Formula; Symmetry; Theory; Result
Pa2NpO6; #164; r2SCAN+U; density of states at the Fermi level 0.31 per eV per atom
Cu2NiBr8; #2; r2SCAN+U+rVV10; magnetic moment per atom 0.0 μB/atom